Simulation summary

Crystal	System	Functional	Remark	Result
elementary step Mo(C₆H₆)(CO)₂* + * → Mo(C₆H₆)(CO)* + CO* on Mo(110)	-	harmonic transition-state theory on RPBE//rev-vdW-DF2	the saddle has no imaginary mode on a rigid slab; the barrier may be too low, as DFT didn't follow the whole path	log10 of the forward rate constant in s⁻¹ (200 °C) 6.9; log10 of the forward rate constant in s⁻¹ (300 °C) 8.0; log10 of the forward rate constant in s⁻¹ (400 °C) 8.7
reaction Ru(C2H5)(Cp)* → Ru(C2H5)* + (Cp)* on Ru(10-11)	-	harmonic transition-state theory on optB88-vdW//rev-vdW-DF2	the same calculation in rev-vdW-DF2 missed its lab check on barriers; the barrier may be far too high, as the path may not begin at the reactant's lowest pose	log10 of the forward rate constant in s⁻¹ (200 °C) 4.7; log10 of the forward rate constant in s⁻¹ (300 °C) 6.1; log10 of the forward rate constant in s⁻¹ (400 °C) 7.0; log10 of the backward rate constant in s⁻¹ (300 °C, per site at unit coverages) 0.1
reaction RhCp(CO)2* → Rh(cyclo[CCHCHCHCH])(CO)2* + H* on Rh(111) precovered with 5.1 O per nm²	A = 1.57 nm²	harmonic transition-state theory on optB88-vdW//rev-vdW-DF2	the same calculation in rev-vdW-DF2 missed its lab check on clean surfaces' barriers; may be too fast, as any rise to the separated fragments isn't counted	log10 of the forward rate constant in s⁻¹ (200 °C) 0.6; log10 of the forward rate constant in s⁻¹ (300 °C) 2.7; log10 of the forward rate constant in s⁻¹ (400 °C) 4.2; log10 of the reaction probability per collision from the gas (300 °C, if the layer doesn't block it) 0.0
the reaction Ir(acac)(CO)2* → Ir(CH3C(O)CC(CH3)O)(CO)2* + H* on Ir(111) precovered with 1.2 acac per nm²	1.61 nm² cell, acac: acetylacetonate	harmonic transition-state theory on rev-vdW-DF2	this method missed its lab check on clean surfaces' barriers; may be too fast, as any rise to the separated fragments isn't counted	log10 of the forward rate constant in s⁻¹ (200 °C) 5.2; log10 of the forward rate constant in s⁻¹ (300 °C) 6.4; log10 of the forward rate constant in s⁻¹ (400 °C) 7.3; log10 of the reaction probability per collision from the gas (300 °C, if the layer doesn't block it) 0.0